[PBEsol on r²SCAN geometries] interstitial Y atom in a-SiC:H with 42% H, q = +3 e, Fermi level in mid-gap, arithmetic mean over the global-minimum sites of the cells (remark: not checked against measurements; the glass is a bond-switching model; the glass settled further in some cells): solution energy relative to bulk Y = 3.57 eV, E_sol (ref. free Y atom) = -1.04 eV
[DD-PBE0 on r²SCAN geometries] an extra Rh atom in amorphous Zr2Al2O7, charge +1, Fermi level at mid-gap, mean over cells' lowest sites (remark: not checked against measurements; a learned potential made the glass): E_sol (ref. free Rh atom) = -2.96 eV
[PBEsol on r²SCAN geometries] Ti_i in amorphous Al2O3, q = +3 e, Fermi level in mid-gap, arithmetic mean over the global-minimum sites of the cells (remark: not checked against measurements; a learned potential made the glass): solution energy relative to bulk Ti = -1.35 eV, E_sol (ref. free Ti atom) = -7.18 eV
[r²SCAN] Pd (Fm-3m), interstitial He, most stable site, He next to 6 Pd, He taken from He gas (remark: not checked against measurements; run without spin, though r2SCAN would give the crystal moments): energy of solution ΔE_sol (ZPE not included) = 3.68 eV, E_sol (with ZPE) = 3.77 eV